HSE06 on r²SCAN geometries run on amorphous InGaZnO4 of low density (5.53 g/cm³), O atom (bonded to 1 In, 1 Ga and 2 Zn; 2.93 Å from the defect) at interstitial H (charge -1; as a hydroxyl; nearest metals Ga at 2.4 Å, Zn at 2.5 Å, In at 3.1 Å, Ga at 3.4 Å and Zn at 3.6 Å) (remark: such values missed their lab check; a learned potential made the glass; metals trap two of the electrons, and in HSE06 such forms are almost never as stable as charge +1; includes a lasting rearrangement of the glass) finished: electric quadrupole coupling constant C_Q of the O-17 nucleus = -2.46 MHz